Computed values

At the DFT (PBE) level, Co3 Fe2 Ni1 P4 (space group Pmm2) shows an average nearest-neighbor distance around Fe (CN = 4) of 2.183 Å.